{"compound": "La438 (La4Ni3O8)", "space_group": "I4/mmm", "method": "PBEsol", "net moment [μB/atom]": 0.08}
{"compound": "Ni2CrIn3O6", "space_group": "C2/m", "method": "PBEsol", "net moment [μB/atom]": 0.41}
{"compound": "Cs2SrMnBr6", "space_group": "Fm-3m", "method": "PBEsol+SOC", "net moment [μB/atom]": 0.50}
{"compound": "NiSr2BaO4", "space_group": "C2/c", "system": "at p = 2.5 GPa", "method": "r2SCAN+rVV10", "net moment [μB/atom]": 0.25}